First-principles data

Formula & Symmetry & Case & Functional & Remark & Surface energy [J/m²] \\
\hline
SmCoGe2 & Immm & (001) surface, no spin & r²SCAN & - & 1.3 \\
Pt3AgSn6 & P-3m1 & (0001) surface & r²SCAN & - & 0.3 \\
MgTiO$_{3}$ & P2$_{1}$/c, monoclinic & (112) slab & r²SCAN & - & 1.0 \\
Ti3W3Re3Pd & P4/mmm & (100) surface & r²SCAN & - & 3.1 \\
LiCuBeSnS$_{4}$ & I-4, tetragonal & (101) slab & r²SCAN & may be polar & 0.6 \\
In3GaN4 & Pmn21 & (110) surface & r2SCAN+rVV10 & - & 1.8 \\
Fe$_{2}$Pt$_{3}$Al & P2/m, monoclinic & (100) slab & r²SCAN & - & 1.9 \\
Ta$_{2}$CuGeSi$_{2}$As & P4/nmm, tetragonal & (001) slab & r²SCAN & - & 0.9 \\
RhPdP & Pnma, orthorhombic & (101) slab & r²SCAN & - & 1.5 \\
Pb$_{3}$Ge$_{2}$Se$_{6}$ & R-3c, rhombohedral & (01-15) slab & r²SCAN & - & 0.2 \\
Ge$_{5}$Si$_{3}$ & P-43m, cubic & (211) slab & r²SCAN & may be polar & 1.3 \\
Sc2C & R-3m & (10-17) surface & r²SCAN & - & 1.3 \\
Ba$_{2}$AlNbO$_{6}$ & Pmc2$_{1}$, orthorhombic & (112) slab & r²SCAN & - & 0.7 \\
Ti$_{16}$Ru$_{15}$Ag & Fm-3m, cubic & (111) slab & r²SCAN & - & 2.7 \\
MnPt & Pnma, orthorhombic & (210) slab & r²SCAN & - & 1.6 \\
BeCdSn$_{2}$P$_{4}$ & I-4, tetragonal & (103) slab & r²SCAN & may be polar & 0.8 \\
BaLa2MnO5 & I4/mcm & (102) surface & r2SCAN+U & - & 1.0 \\
MnCo$_{3}$B$_{2}$ & Fmm2, orthorhombic & (130) slab & r²SCAN & - & 2.7 \\
Ba$_{2}$Os$_{2}$Cu$_{4}$As$_{3}$P$_{2}$ & I4/mmm, tetragonal & (001) slab & r²SCAN & - & 0.7 \\
Ba$_{2}$PdH$_{4}$ & P1, triclinic & (01-2) slab & r2SCAN+rVV10 & - & 0.7 \\
BaLaSiO$_{3}$N & Pnma, orthorhombic & (100) slab & r²SCAN & - & 1.1 \\
NiAl$_{2}$GeO$_{6}$ & R3, rhombohedral & (11-26) slab & r2SCAN+U & - & 1.8 \\
NbOF3 & Cmcm & (100) surface & r2SCAN+rVV10 & - & 0.2 \\
SiC$_{2}$H$_{3}$F$_{3}$ & Pma2, orthorhombic & (021) slab & r2SCAN+rVV10 & - & 0.1 \\
ScIn$_{2}$GaO$_{6}$ & Pna2$_{1}$, orthorhombic & (011) slab & r²SCAN & may be polar & 1.3 \\
KLu$_{2}$CuSe$_{4}$ & Cmcm, orthorhombic & (011) slab & r2SCAN+rVV10 & - & 0.7 \\
Ca$_{2}$La$_{3}$Ge$_{3}$ & P6$_{3}$/mcm, hexagonal & (11-20) slab & r²SCAN & - & 0.9 \\
FeNi12Ga2Sb & I4/mmm & (211) surface & r²SCAN & - & 2.1 \\
Nb3Si2Se6F6 & P321 & (0001) surface & r2SCAN+rVV10 & - & 0.0 \\
HfTa2ON4 & Cmcm & (001) surface & r²SCAN & may be polar & 2.0 \\
OsInGaAl & Pmn21 & (101) surface & r2SCAN+rVV10 & may be polar & 1.7 \\
Sc$_{2}$Os$_{3}$Al & P6$_{3}$/mmc, hexagonal & (10-13) slab & r²SCAN & - & 2.2 \\